Calculated properties

Calculations on a freestanding Hf₀.₅Zr₀.₅O₂ membrane with (101) faces and 8 cation layers, derived from the polar oIII polymorph (Pca2_1) (polar axis along c, alternating Hf and Zr planes, 3 NH₃ adsorbed per 37 Å² surface cell on each side) with r²SCAN+rVV10 (remark: not checked against measurements; it may have no barrier to the lower form; only metastable) yield a ⟨d_bond⟩ in cation layer 7 from the P+ face of 2.121 Å and a ⟨d_bond⟩ in cation layer 8 from the P+ face of 2.154 Å.